ClFLuO6S2Sc [Pm, no. 6] by hybrid DFT (HSE06) -> calculated band gap 4.9 eV
NaLi3Sr2Se4 [Cm] by RS-DDH -> calculated band gap 4.4 eV
Pb5SSe2Te2 [R3m] by DFT (r2SCAN) -> calculated band gap 0.8 eV
IrMo3 [P2/m, no. 10] by hybrid DFT (HSE06) -> calculated band gap 0.0 eV; vs experiment: IrMo3 (Pm-3n): band gap = 0 eV (a metal, no gap)